Computed values

Calculations on Hf9Ti2Sn5O32 [P2] with MPB, on r2SCAN with the gap of HSE06 yield a shortest wavelength with anomalous dispersion in a waveguide of 566 nm. With MPB, on r2SCAN with the gap of HSE06, we obtain for BiB3O6 [Pca21] a shortest wavelength with anomalous dispersion in a waveguide of 582 nm. Calculations on mercury sulfide [Pnma] with r2SCAN+D4 with the gap of HSE06 yield a shortest wavelength with anomalous dispersion in a waveguide of 649 nm. Calculations on Be5Si2N6 [C222] with MPB, on r2SCAN with the gap of HSE06 yield a shortest wavelength with anomalous dispersion in a waveguide of 472 nm. Calculations on LiLuTi2O6 [R3] with MPB, on r2SCAN with the gap of HSE06 yield a shortest wavelength with anomalous dispersion in a waveguide of 616 nm. With r2SCAN+D4 with the gap of HSE06, we obtain for orthorhombic germanium monosulfide a shortest wavelength with anomalous dispersion in a waveguide of 974 nm. Calculations on orthorhombic MgSiN2 [Pna21] with MPB, on r2SCAN with the gap of HSE06 yield a shortest wavelength with anomalous dispersion in a waveguide of 555 nm. With MPB, on r2SCAN with the gap of G0W0@r2SCAN, we obtain for ZnAl2SiN4 [Pmn21] (gap: G0W0) a shortest wavelength with anomalous dispersion in a waveguide of 522 nm. With MPB, on r2SCAN with the gap of HSE06, we obtain for LaMg5Sb9Se9S11 [P1] (gap: HSE06) a shortest wavelength with anomalous dispersion in a waveguide of 796 nm. With MPB, on r2SCAN+rVV10 with the gap of HSE06, we obtain for Y2ZrS5 [Pnma] a shortest wavelength with anomalous dispersion in a waveguide of 720 nm. With MPB, on r2SCAN with the gap of HSE06, we obtain for Zn2Be3Si5N10 [Pc] a shortest wavelength with anomalous dispersion in a waveguide of 494 nm. Calculations on Li2CaTiO4 [I-42m] (gap: own) with MPB, on r2SCAN yield a shortest wavelength with anomalous dispersion in a waveguide of 702 nm. With r2SCAN+D4 with the gap of HSE06, we obtain for cadmium sulfide [P63/mmc] a shortest wavelength with anomalous dispersion in a waveguide of 786 nm. Calculations on CdZnS2 [R3m] with MPB, on r2SCAN with the gap of HSE06 yield a shortest wavelength with anomalous dispersion in a waveguide of 765 nm. Calculations on Hf2SnO6 [P42/mnm] with MPB, on r2SCAN with the gap of HSE06 yield a shortest wavelength with anomalous dispersion in a waveguide of 545 nm. Calculations on wurtzite zinc sulfide with MPB, on r2SCAN+rVV10 with the gap of HSE06 yield a shortest wavelength with anomalous dispersion in a waveguide of 642 nm.